Simulation summary

the gas-phase dissociation BEt2 → BEt + C2H5 by PBE0-D3(BJ)//ωB97X-D3(BJ) (remark: not checked against measurements) => bond dissociation energy at 0 K 3.31 eV
amorphous indium-gallium oxide (1:2 In:Ga), H atom (neighbours Ga at 1.56 Å (which has 3 O), Ga at 1.91 Å (4 O); nearest O at 2.39 and 2.49 Å; H at 2.23 Å) at an O vacancy holding two H (charge 0; as two H on metals; the missing O was bonded to 4 Ga; nearest metals Ga at 1.6 Å, Ga at 2.1 Å, Ga at 2.3 Å, Ga at 2.3 Å and Ga at 3.2 Å) by DFT-r2SCAN (remark: such values missed their lab check, which had only other elements; a learned potential made the glass) => ²H quadrupolar coupling constant (C_Q) 0.097 MHz, asymmetry ηQ of the quadrupole coupling tensor 0.14
the aqueous reaction H2O + Zr(OH)3(NHZrF3) → Zr(OH)3(NH2) + ZrF3(OH), undissociated molecules at 1 mol/L in pure water, no explicit solvent by PBE0-D3(BJ)/SMD//B3LYP-D4 (remark: checked against only a few measurements) => free-energy change ΔG from reactants to products at 25 °C -61.6 kJ mol⁻¹
zinc-blende GaAs (space group F-43m), Li on Ga's site, charge -2, atom: Ga with 4 As at 2.40 to 2.48 Å, 4.0 Å from the defect by r2SCAN ΔSCF (remark: such values missed their lab check, which had only other elements; one k-point can split like atoms by about 0.3 eV) => EB(Ga 2p) − EB(Ga 2p, perfect crystal) -0.55 eV, Ga 2p initial-state CLS vs. defect-free bulk -0.55 eV, ΔEB(Ga 2p) due to final-state effects (vs. the pristine host) 0.00 eV
dimerized Si(100)-(2×1) surface saturated with one H atom per dimer atom, reaction Si-H* + BCl3 → Si-Cl* + BHCl2, A = 1.18 nm² per cell by r2SCAN+rVV10 => Si–Cl separation at the saddle point for the bond that forms 2.67 Å, B–H separation at the saddle point for the bond that forms 1.28 Å, Si–H separation at the saddle point for the bond that breaks 1.73 Å, B–Cl separation at the saddle point for the bond that breaks 1.89 Å, lower bound on the imaginary frequency of the transition state 150 cm^-1, zero-point energy of the transition state less that of the separated reactants 0.04 eV
zinc blende Si₀.₅Ge₀.₅, substitutional nickel impurity at the silicon site, ordered alloy, total magnetic moment 1 μB for q = +1 and 2 μB for q = 0 by DFT-HSE06 (remark: the same atoms are lower as another defect; the spin is unsure; such values missed their lab check) => effective phonon energy at charge +1, +1/0 configuration coordinate 13 meV, Franck–Condon shift dFC in charge state 0, from the geometry of charge state +1 0.07 eV, Huang–Rhys factor S for relaxation in charge state 0 from the geometry of charge state +1 5.0, effective phonon energy at charge 0, +1/0 configuration coordinate 14 meV, full width at half maximum of the emission band at 0 K for electron capture at charge +1 0.08 eV
bilayer of α-In2Se3 (fourfold side up) on α-In2Se3 (fourfold side down) midway between AbBcA BaCcB and AbBcA CbAaC stacking, εxx = εyy = +2%, atomic planes listed from the bottom, A/B/C for anions and a/b/c for cations by DFT (LDA) (remark: not checked against measurements) => ΔE vs. AbBcA BaCcB stacking 29.27 meV per unit cell, interlayer distance between facing atomic planes 2.893 Å
perovskite-phase SrHfO₃, Pnma, relaxed to zero stress, pseudocubic a ≤ b ≤ c, monodomain, T = 0 K, strain held fixed by DFT (LDA) (remark: not checked against measurements) => effective dielectric constant along the a axis over a ±1 MV/cm field range 29.2, induced polarization P_ind (1 MV/cm, E ∥ a) 2.50 μC/cm2, energy storage density (ESD) for a field of 1 MV/cm parallel to a 1.25 J/cm³
gaseous Ge(SiH3)2, name: bis(silyl)germanium by binary-encounter-Bethe (BEB) theory on Hartree-Fock orbitals with an ωB97M-V threshold (remark: not checked against measurements) => rate coefficient for ionization by electron impact (Maxwell–Boltzmann distribution, k_BT_e = 2 eV) 8e-16 m³/s, rate coefficient for ionization by electron impact (Maxwell–Boltzmann distribution, k_BT_e = 3 eV) 5.1e-15 m³/s, rate coefficient for ionization by electron impact (Maxwell–Boltzmann distribution, k_BT_e = 5 eV) 2.7e-14 m³/s, rate coefficient for ionization by electron impact (Maxwell–Boltzmann distribution, k_BT_e = 10 eV) 1.2e-13 m³/s
loss of SiI₃ from cyclo[CH(SiI₃)CHCHCHCH](a) to give Cp(a) + SiI₃(a) on tetragonal-phase MoSi₂ (Si-terminated (112) surface) by rev-vdW-DF2 (remark: this method missed its lab check) => barrier height from the adsorbed reactant to the transition state 1.18 eV, ETS relative to the gas-phase reactant -0.97 eV
wurtzite AlN (space group P63mc), Ge on Al's site next to interstitial N, in its lowest form at each charge by DD-r2SCAN (remark: not checked against measurements) => Ω_rel at q = 0 10.3 Å^3, strain derivative of the formation energy in charge state 0 under tensile biaxial strain in the (001) plane -261 meV/%, rate of change of the formation energy with uniaxial-stress tensile strain along [100], q = 0, lowest value over orientations -137 meV/%, highest slope of formation energy vs. tensile strain among defect orientations, uniaxial stress along [100], charge 0 -5 meV/%
a-HfO₂ with an OH site density of 6.7 sites/nm², reaction O-H* + Hf(NMe2)4 → O-Hf(NMe2)3* + HNMe2 (Hf(NMe2)4 = tetrakis(dimethylamido)hafnium) at a full inhibitor layer of ethanol (bound by EtOH + OH* → C2H5O* + H2O; 5.9 per nm²), less one molecule per cell,, at a gas pressure of 10 Pa, in a 1.19 nm² simulation cell by transition-state theory on r2SCAN+rVV10 (remark: not checked against measurements; an unconfirmed saddle; one patch of a glass that a learned potential made; the separated products may be too high; with estimated vibrations) => log10(r_net / s⁻¹) per site at 150 °C, competing reactions neglected -7.0, log10(r_net / s⁻¹) per site at 250 °C, competing reactions neglected -6.7, log10(r_net / s⁻¹) per site at 350 °C, competing reactions neglected -6.4
dissociation of star-shaped C4* into CCC* and C* on Si-terminated Mo₃Si(110), star-C4: three bare carbon atoms around a fourth by optB88-vdW//rev-vdW-DF2 (remark: not checked against measurements; the surface itself rearranges) => ΔE of reaction with adsorbates at infinite separation -0.37 eV
the transition state of the gas-phase ligand exchange BBr3 + SiH3N(CH3)2 → BBr2N(CH3)2 + SiH3Br, singlet path by ωB97X-D3(BJ) => B-Br distance (breaking bond) 2.28 Å, Mayer bond order of the breaking B–Br bond 0.58, Si-N distance (breaking bond) 2.22 Å, Mayer bond order of the breaking Si–N bond 0.42, incipient B–N bond distance 1.51 Å, B–N Mayer bond order (forming bond) 1.01
InGaZnO₄ (amorphous, quench rate = 270 K/ps), Ga atom (bonded to 4 O at 1.80 to 1.89 Å) (the higher in coupling of 2 such), quenched sample no. 5, free of defects by r2SCAN with semicore states (remark: such values missed their lab check; a learned potential made the glass; the sign means little, as η is near 1) => ⁷¹Ga quadrupole coupling constant (C_Q) 18.6 MHz
Be–O pair (neutral atoms, isolated), different orbitals for different spins, lowest state found by scalar-relativistic r2SCAN => S² expectation value at an internuclear distance of 0.25 Å 0.00, S² expectation value at an internuclear distance of 0.3 Å 0.00, S² expectation value at an internuclear distance of 0.35 Å 0.00, S² expectation value at an internuclear distance of 0.4 Å 0.00, S² expectation value at an internuclear distance of 0.45 Å 0.00, S² expectation value at an internuclear distance of 0.5 Å 0.00
gaseous RuMeCl, name: chloro(methyl)ruthenium by ωB97M-V//ωB97X-D3(BJ) (remark: not checked against measurements) => vertical detachment energy (VDE) of the anion 2.23 eV
gas-phase elimination of the OH⁻ anion from RuCl(OH)⁻ to leave RuCl by ωB97M-V//ωB97X-D3(BJ) (remark: not checked against measurements) => ΔE_diss(0 K) 4.04 eV
the aqueous cleavage of the Sc-O bond of Sc(OH)F(H2O)-OSc(OH)2(H2O) (a cluster model of Sc2O3) by F⁻, 3 further explicit waters, etchant at 1 mol/L, a path on which the metal first binds the new group by ωB97M-V/SMD//B3LYP-D4 (remark: this method missed its lab check; the change with temperature is unreliable; the metal has fewer neighbors than in many solids, so may react far more easily than its film; the metal may hold too few waters; ωB97M-V's barriers on metals are below measured ones; forms with a further bridge, which can be much lower, were left out) => Gibbs free energy barrier at 80 °C (largest rise from the reactants or any preceding minimum) 53.9 kJ mol⁻¹, per-bond log10 TST rate (rate in s⁻¹) for 1 M etchant at T = 80 °C 4.9
reaction Rh(EtCp)(chd)* → Rh(EtCp)* + chd* on Rh(211), chd: 1,3-cyclohexadiene by rev-vdW-DF2 (remark: this method missed its lab check; DFT didn't follow the whole path) => barrier height from the adsorbed reactant to the transition state 0.13 eV, ETS relative to the gas-phase reactant -3.49 eV
zinc blende AlAs (space group F4̄3m, #216), substitutional phosphorus impurity at the aluminum site, net charge +2 per defect, number density 1 x 10^20/cm^3, scattering by free charge carriers excluded by HSE06 (partly with r2SCAN force constants) + T-matrix and Boltzmann transport (remark: the same calculation in r2SCAN missed its lab check on dopants that give free carriers; the defect's scattering is probably a little low) => lattice thermal conductivity (T = 300 K, boundary mean free path Λb = 20 nm) 7.74 W/m-K, lattice thermal conductivity (T = 300 K, boundary mean free path Λb = 100 nm) 18.6 W/m-K, lattice thermal conductivity (T = 300 K, boundary mean free path Λb = 1000 nm) 39.4 W/m-K
zb-ZnO:Be with Be on 41.7% of cation sites, stress-free, Zn₂₈Be₂₀O₄₈ SQS supercell, one configuration by DFT-PBEsol (remark: not checked against measurements) => E − Ewz -11.3 meV per formula unit
amorphous Si4O5N2, one HF molecule, at one cell's lowest site, centred 2.6 Å from the nearest atom of the undisturbed glass, closest contact H to N 1.62 Å, at rest by r2SCAN+rVV10 (remark: a learned potential made the glass; for the intact gas, which may also react with the glass) => atoms-in-molecules (AIM) net molecular charge -0.09 e, guest molecule bond length 0.990 Å, maximum host-atom displacement 0.14 Å, strain energy stored in the glass 0.13 eV
rutile TiO₂ with 2 Ti replaced by Al and 1 oxygen vacancy in a supercell of 16 formula units, min-energy config. found, (110) film, 50% of full strain to IrO₂ lattice, SG Cm, ideal rutile axes, a ≤ b by DFT (LDA) (remark: the same calculation in PBEsol on the r2SCAN+rVV10 structure missed its lab check; the rutile cell can't hold a distortion that may lower it; for one orientation of the dopants) => ion-clamped dielectric constant in the a direction 6.38, ε∞ along b 6.38, ε∞ along c 7.39